{"compound": "initially bare CoSi2(111), ending in a Si-Co-Si trilayer, after adsorbing 12.8 S per nm²", "system": "1.10 nm² cell", "method": "r²SCAN+rVV10", "remark": "a rebuilt layer, which a real surface needn't reach", "mean net Bader charge before modification, lifted surface Si atoms bonded to 4 added S atoms [e]": 0.41, "mean q_Bader(Si) after modification, lifted surface Si bonded to 4 added S atoms [e]": 2.62}